Calculated properties

According to DFT-HSE06, La2BiH2I (P-3m1) has a calculated band gap Eg of 1.58 eV.
According to DFT-r2SCAN, NaAc2TaO6 (sodium actinium tantalum oxide) (P21/c, No. 14) has an effective mass of holes in the b direction of 3.4 m₀, a hole band mass in a direction inclined at 3° to [001] of 3.5 m₀ and a hole effective mass at 3° from the a* axis of 11 m₀.